{"compound": "Cu3Au-type Mg₃In", "system": "(110) top surface, current along [001], single crystal with fully diffuse surfaces", "method": "r²SCAN + a Boltzmann size-effect model", "remark": "not checked against measurements; its bulk resistivity comes from a calculation that missed its lab check", "line resistivity at 295 K (5 nm CD, aspect ratio 1) [micro-ohm cm]": 24.6, "line resistivity at 295 K (10 nm CD, aspect ratio 1) [micro-ohm cm]": 15.3, "line resistivity at 295 K (20 nm CD, aspect ratio 1) [micro-ohm cm]": 10.6}
{"compound": "pristine TiN(100)", "system": "reaction MoO2Cl2 → MoO2Cl2* (between the inhibitors) at a full inhibitor layer of acetylacetone (enol) (bound by Hacac → C5H7O2* + ½ H2; 3.4 per nm²), less one molecule per cell,, 1.78 nm² cell", "method": "rev-vdW-DF2//r²SCAN+rVV10", "remark": "not checked against measurements; the adsorbed precursor is ionized, so this holds only at about one per cell; the top may be a constrained point on the way into the layer", "E_a from the adsorbed state [eV]": 0.24}
{"compound": "quartz (SiO₂)", "space_group": "P3₂21, #154", "system": "Pd_Si defect, net spin 2 μB at charge 0 and 1 μB at charge -1, in a metastable form at charge -1", "method": "HISS", "remark": "the spin is unsure; a lower state was found; such barriers missed their lab check, and real ones can be far lower", "Marcus barrier for hole capture in charge state -1 [eV]": 0.91}
{"compound": "gas-phase reaction Al(N(CH3)2)(CH3)2 → Al(N(CH3)2)(CH3) + CH3", "method": "a collision-limit estimate on CCSD(T)//PBE0-D3(BJ) with Lindemann falloff", "remark": "not checked against measurements", "upper-limit log10 k (k in s⁻¹) at 300 °C with 100 Pa of N₂ as bath gas": -13.4}
{"compound": "amorphous InGaZnO4 (cooled at 270 K/ps)", "system": "O atom (of a hydroxyl; neighbours Ga at 1.91 Å (which has 4 O), In at 2.24 Å (5 O), Zn at 2.33 Å (5 O); H at 0.973 Å; 0.97 Å from the defect) at interstitial H (charge -1; as a hydroxyl; nearest metals Ga at 2.5 Å, Zn at 2.6 Å, Ga at 2.6 Å, In at 2.8 Å and Ga at 3.0 Å)", "method": "LAK on r²SCAN geometries", "remark": "such values missed their lab check; a learned potential made the glass; metals trap two of the electrons, and in HSE06 such forms are almost never as stable as charge +1; includes a lasting rearrangement of the glass", "¹⁷O quadrupole coupling C_Q (eQV_zz/h) [MHz]": -6.40, "asymmetry η_Q of the quadrupole coupling tensor": 0.27}
{"compound": "initially bare Si0.5Ge0.5(100), with buckled dimers (p(2×2)), after adsorbing 6.5 Br per nm²", "system": "1.23 nm² cell", "method": "r²SCAN+rVV10", "remark": "one random arrangement of the alloy; this method missed its lab check on level shifts", "valence band maximum of the slab's upper half relative to vacuum [eV]": -5.97, "E_LUMO − E_vac for the upper half of the slab [eV]": -4.71}
{"compound": "O segregant at the Al-terminated Mo(110)/α-Al₂O₃(0001) coincidence interface", "system": "one solute atom per 0.77 nm², matched at 11:4 surface cells, rotated by 7.1°, Al2O3 strained by 2.4% and -3.9%", "method": "RPBE", "remark": "the same calculation in r2SCAN missed its lab check; an idealized interface, with no sites tried inside the Al2O3; the cell's two interfaces act on each other across the thin layer", "Rice-Wang change in cleavage work per impurity atom (negative when embrittling), impurity left on the Al₂O₃ side of the cleaved interface [eV]": 4.43}
{"compound": "amorphous In-Ga-Zn oxide (In:Ga:Zn = 5:1:6)", "system": "O atom (bonded to 3 In and 1 Zn; 2.70 Å from the defect) at an O vacancy holding one H (charge -1; as H on metal; the missing O was bonded to 2 In and 2 Zn; nearest metals In at 1.6 Å, In at 1.9 Å, In at 2.5 Å, Zn at 2.5 Å and Zn at 2.8 Å)", "method": "r²SCAN", "remark": "not checked against measurements; a learned potential made the glass; it may ionize in a larger cell; metals trap two of the electrons, and in HSE06 such forms are almost never as stable as charge +1; includes a lasting rearrangement of the glass; without the cell's charged background, about 0.2 eV higher per unit of positive charge; with the core hole its sign may differ", "ΔE_B(O 1s, initial state) with respect to the pristine-film O average [eV]": -0.41, "initial-state O 1s core-level shift (CLS) from the same atom's binding energy in the pristine structure [eV]": -0.12}